Simulation summary

Within r2SCAN, Pd incorporated on the Ir sublattice (PdIr) (next to 12 Ir) in RuIr3 in P-6m2 (1 of 27 replaced) is found to have a lattice constant a of 2.725 Å, a lattice constant c of 8.753 Å, a mean distance from the doped site to its 12 nearest neighbours of 2.748 Å and a change in volume per atom of 0.118 %.